Calculated properties

Formula; Symmetry; System; Functional; Density of states within about 0.2 eV of the Fermi level [states/eV per atom]
ordered Hf0.25Ti0.75; Cmcm, orthorhombic; -; rev-vdW-DF2; 1.170
In2NAs; P-4m2, tetragonal; -1.6% biaxial strain in the (001) plane; hybrid DFT (HSE06); 0.131